Computed values

Crystal & Space group & Method & Remark & ΔH$_{mix}$ relative to Mg$_3$ZnO$_4$ (Pmmm) and Cd$_3$ZnO$_4$ (Pmmm) [meV per atom] \\
\hline
ordered Mg$_{0.5}$Cd$_{0.25}$Zn$_{0.25}$O & Pmm2 & r²SCAN & doubtful: the cell and its end members may not have kept one structure & 55.78 \\
ordered Mg$_{0.25}$Cd$_{0.5}$Zn$_{0.25}$O & Pmmm & PBEsol & doubtful: the cell and its end members may not have kept one structure & 89.45 \\